Calculated properties

formula & system & functional & C$_Q$(⁶⁹Ga) [MHz] & site spin magnetisation (Voronoi-cell integration) [electrons] \\
\hline
hexagonal GaN & Fe$_{\mathrm{Ga}}$–N$_{\mathrm{i}}$, charge -1, spin 3/2, about Cs symmetry, nucleus: Ga with 4 N at 1.86 to 1.94 Å, 3.35 Å from the atom with the most spin, mean of 2 alike & DD-PBE0 on HSE06 geometries & -14.5 & 0.003 \\